Calculated properties

Q: What does HSE06 give for a Si dangling bond (backed by two Si and one O) near the interface of SiO2 on Si(001) under 1.5% biaxial tension (0.8 Å into the Si from interface 2) (remark: one site in one model; this method failed its lab check)?
A: The energy of the +1/0 charge transition level above the valence-band maximum of silicon is 0.45 eV, the separation of the Si conduction-band bottom from the +1/0 charge-state transition level, E_CBM − ε is 0.43 eV, the ε(+1/0) − E_VBM, a-SiO₂ is 4.73 eV and the E_CBM(a-SiO₂) − ε(+1/0) is 2.74 eV.

Q: What does TASK give for an O vacancy near the interface of HfO2/SiO2 on Si(001) (0.1 Å into the amorphous HfO2 from interface 2, the first interface of SiO2 with HfO2, at a site bonded to 2 Hf + 1 Si) (remark: one site in one model; the glass itself may hold the carrier; a nearby site is lower; a lower state of another sort isn't counted; the defect moves or rebonds away from this site; includes a wider rearrangement of the stack; not converged with the cell's size; a lower structure may be missing; the same calculation in HSE06 missed its lab check)?
A: The energy of the +2/0 charge transition level above the valence-band maximum of silicon is 0.74 eV.